Calculated properties

AcCuSb2 in P4/nmm, 121Sb Mössbauer spectroscopy by r2SCAN+rVV10 -> ⟨δ⟩ relative to InSb 0.22 mm/s
Fe7Sb10O18Br8 in P-1, 121Sb Mössbauer spectrum by r2SCAN+rVV10 -> ⟨δ⟩ relative to InSb -4.22 mm/s
Ba3Cd2Sb4 in C2/m, 121Sb Mössbauer spectroscopy by r2SCAN+rVV10 -> ⟨δ⟩ relative to InSb 0.43 mm/s
Y4Sb3Te in Pmmm, 121Sb Mössbauer spectroscopy by r2SCAN+rVV10 -> ⟨δ⟩ relative to InSb 1.60 mm/s
La2AgSb4 in P-4m2, 121Sb Mössbauer spectroscopy by r2SCAN+rVV10 -> ⟨δ⟩ relative to InSb -0.40 mm/s
FeNiSb6 in C2/m, 121Sb Mössbauer spectroscopy by DFT (r2SCAN) -> ⟨δ⟩ relative to InSb -0.80 mm/s
Fe3PtSb8 in P2/m, 121Sb Mössbauer spectroscopy by DFT (r2SCAN) -> ⟨δ⟩ relative to InSb -0.42 mm/s
BaZnSb2 in Pnma, 121Sb Mössbauer spectrum by r2SCAN+rVV10 -> ⟨δ⟩ relative to InSb -0.18 mm/s
TaNbSi2Sb2 in P4mm, 121Sb Mössbauer spectroscopy by DFT (r2SCAN) -> ⟨δ⟩ relative to InSb 0.79 mm/s
Zr2AuSb3 in P-4m2, 121Sb Mössbauer spectroscopy by DFT (r2SCAN) -> ⟨δ⟩ relative to InSb 0.51 mm/s
La2YSb3 in Immm, 121Sb Mössbauer spectroscopy by r2SCAN+rVV10 -> ⟨δ⟩ relative to InSb 1.17 mm/s
La2Pt3CuSb4 in P-4m2, 121Sb Mössbauer spectrum by DFT (r2SCAN) -> ⟨δ⟩ relative to InSb 0.92 mm/s
CsRb3Ag2Sb2 in Pm, 121Sb Mössbauer spectroscopy by r2SCAN+rVV10 -> ⟨δ⟩ relative to InSb 1.04 mm/s
Mn3Sb4(N2H4)2(OH)2S8 in P-1, 121Sb Mössbauer spectrum by r2SCAN+rVV10 -> ⟨δ⟩ relative to InSb -4.43 mm/s
Fe3CuSb8 in P2/m, 121Sb Mössbauer spectroscopy by DFT (r2SCAN) -> ⟨δ⟩ relative to InSb -0.81 mm/s
Sr2AcPaSb4 in P2/m, 121Sb Mössbauer spectroscopy by r2SCAN+rVV10 -> ⟨δ⟩ relative to InSb 1.00 mm/s
Sr2ScRh4Sb3 in P-4m2, 121Sb Mössbauer spectroscopy by DFT (r2SCAN) -> ⟨δ⟩ relative to InSb 2.11 mm/s
Ca2ScRh4Sb3 in P-4m2, 121Sb Mössbauer spectroscopy by DFT (r2SCAN) -> ⟨δ⟩ relative to InSb 2.25 mm/s
La2PdPtSb2 in P3m1, 121Sb Mössbauer spectroscopy by r2SCAN+rVV10 -> ⟨δ⟩ relative to InSb 1.94 mm/s
SnBiSb2 in P4/mmm, 121Sb Mössbauer spectroscopy by r2SCAN+rVV10 -> ⟨δ⟩ relative to InSb -1.69 mm/s
Gd3Pd6Sb5 in Pmmn, 121Sb Mössbauer spectroscopy by DFT (r2SCAN) -> ⟨δ⟩ relative to InSb 1.41 mm/s
CaEuFeSbO6 in Pm, 121Sb Mössbauer spectrum by DFT (r2SCAN) -> ⟨δ⟩ relative to InSb 7.99 mm/s
BaSbO3 in R-3, 121Sb Mössbauer spectroscopy by DFT (r2SCAN) -> ⟨δ⟩ relative to InSb -2.14 mm/s
Rb2Al2Sb3 in C2/m, 121Sb Mössbauer spectroscopy by r2SCAN+rVV10 -> ⟨δ⟩ relative to InSb 0.33 mm/s